Calculated properties

compound & symmetry & theory & result \\
\hline
AgZrTiS$_{4}$ & Imm2 & DFT-r2SCAN & nearest neighbours (Ti–S) 2.44 Å; nearest neighbours (Ag–S) 2.46 Å; nearest neighbours (Zr–S) 2.52 Å \\
Ti2Nb3Zn3 & Pmmm & DFT-r2SCAN & nearest neighbours (Nb–Zn) 2.76 Å; nearest neighbours (Ti–Zn) 2.78 Å \\
Sc$_{5}$In$_{2}$Si$_{2}$ & Cmce & DFT-r2SCAN & nearest neighbours (Si–Si) 2.50 Å; nearest neighbours (Sc–Si) 2.70 Å; nearest neighbours (Sc–In) 2.96 Å \\
K$_{2}$AgF$_{4}$ & P2$_{1}$/c & DFT-r2SCAN & nearest neighbours (Ag–F) 2.09 Å; nearest neighbours (K–F) 2.61 Å \\
ZrCo$_{4}$In & F-43m & DFT-r2SCAN & nearest neighbours (Co–Co) 2.43 Å; nearest neighbours (Co–In) 2.88 Å; nearest neighbours (Zr–Co) 2.88 Å \\
MoMn$_{4}$Ga & F-43m & DFT-r2SCAN & nearest neighbours (Mn–Mn) 2.37 Å; nearest neighbours (Mn–Ga) 2.80 Å; nearest neighbours (Mo–Mn) 2.81 Å \\
MgPdTe & F-43m & DFT-r2SCAN & nearest neighbours (Mg–Pd) 2.75 Å; nearest neighbours (Pd–Te) 2.75 Å \\
LaSbO4 & P21/c & DFT-r2SCAN & nearest neighbours (Sb–O) 1.94 Å; nearest neighbours (La–O) 2.36 Å \\
C$_{17}$H$_{15}$NO$_{3}$ & P-1 & r2SCAN+rVV10 & nearest neighbours (H–O) 1.03 Å; nearest neighbours (C–H) 1.08 Å; nearest neighbours (C–O) 1.22 Å; nearest neighbours (O–N) 1.31 Å; nearest neighbours (C–N) 1.34 Å; nearest neighbours (C–C) 1.37 Å \\
Rb2TaCl6 & I4/mmm & r2SCAN+rVV10 & nearest neighbours (Ta–Cl) 2.37 Å; nearest neighbours (Rb–Cl) 3.48 Å \\
Y$_{2}$Fe$_{6}$Ge$_{3}$ & P-62m & DFT-r2SCAN & nearest neighbours (Fe–Fe) 2.35 Å; nearest neighbours (Fe–Ge) 2.49 Å; nearest neighbours (Y–Ge) 2.97 Å \\
La$_{6}$Te$_{3}$SeS$_{2}$ & C2/m & r2SCAN+rVV10 & nearest neighbours (La–S) 2.93 Å; nearest neighbours (La–Se) 3.00 Å; nearest neighbours (La–Te) 3.22 Å \\
ScMn2Ge2 & I4/mmm & DFT-r2SCAN & nearest neighbours (Ge–Ge) 2.41 Å; nearest neighbours (Mn–Ge) 2.48 Å; nearest neighbours (Sc–Ge) 3.01 Å \\
NiPd$_{2}$Sn$_{8}$ & P-1 & DFT-r2SCAN & nearest neighbours (Ni–Sn) 2.51 Å; nearest neighbours (Pd–Sn) 2.68 Å \\
Mg$_{2}$Au$_{3}$ & I4/mmm & DFT-r2SCAN & nearest neighbours (Mg–Au) 2.77 Å \\
Ba$_{4}$CaAl$_{5}$Sn & P-6m2 & DFT-r2SCAN & nearest neighbours (Al–Al) 2.71 Å; nearest neighbours (Ba–Al) 3.44 Å; nearest neighbours (Ca–Sn) 3.44 Å \\
CsNaMoBr$_{6}$ & P312 & r2SCAN+U+rVV10 & nearest neighbours (Mo–Br) 2.56 Å; nearest neighbours (Na–Br) 2.90 Å; nearest neighbours (Cs–Br) 3.56 Å \\
CaLaMg$_{17}$ & R3m & DFT-r2SCAN & nearest neighbours (Mg–Mg) 2.97 Å; nearest neighbours (La–Mg) 3.59 Å; nearest neighbours (Ca–Mg) 3.62 Å \\
Ba4Cu2O7 & P21/c & DFT-r2SCAN & nearest neighbours (Cu–O) 1.81 Å; nearest neighbours (Ba–O) 2.65 Å \\
SrNF & C2/m & DFT-r2SCAN & nearest neighbours (N–N) 1.26 Å; nearest neighbours (Sr–F) 2.47 Å \\
C$_{10}$H$_{10}$Cl$_{4}$CuN$_{2}$S & P-1 & r2SCAN+rVV10 & nearest neighbours (N–H) 1.02 Å; nearest neighbours (H–C) 1.08 Å; nearest neighbours (C–C) 1.37 Å; nearest neighbours (C–S) 1.75 Å; nearest neighbours (Cu–Cl) 2.23 Å \\
ScMn$_{6}$Sn$_{2}$Ge$_{4}$ & P6/mmm & DFT-r2SCAN & nearest neighbours (Mn–Ge) 2.54 Å; nearest neighbours (Mn–Sn) 2.72 Å; nearest neighbours (Sc–Sn) 2.78 Å \\
CrFe$_{3}$ & Cmmm & DFT-r2SCAN & nearest neighbours (Cr–Cr) 2.45 Å; nearest neighbours (Fe–Fe) 2.45 Å \\
CaHgF6 & R-3 & DFT-r2SCAN & nearest neighbours (Hg–F) 2.07 Å; nearest neighbours (Ca–F) 2.27 Å \\